First-principles data

We ran r²SCAN on HSE06 geometries on the C–N complex (C(O)–N(O)) in α-alumina (charge +1, spin 1, about C1 symmetry, nucleus: Al with 4 O at 1.75 to 2.18 Å, 1 N at 1.90 Å and 1 C at 2.02 Å, 2.02 Å from the atom with the most spin) (remark: the ground state is unsure; the sign means little, as η is near 1) and found that its e²qQ/h of ²⁷Al is -8.36 MHz.